Calculated properties

With r2SCAN ΔSCF on r2SCAN+rVV10 geometries, we obtain for a surface O atom (bonded to 2 H and Zn; donating an H bond to O; 0.6 Å above the adsorbate-free surface's top heavy atom) beside intact adsorbed CO2 on hydroxylated (0001) slab of wurtzite ZnO (bridging OH: 5.6 nm⁻²) (surface coverage 0.92 nm⁻²) (remark: the slab has an unscreened polarization field; a bond of the surface opens) a final-state term of ΔEB(O 1s) relative to the substrate peak of 1.98 eV.